HSE06 run on zirconium tantalum carbide (Zr₂TaC₃) (P3̄m1, #164) finished: lowest optical phonon frequency at Γ (imaginary shown as negative) = 113.3 cm⁻¹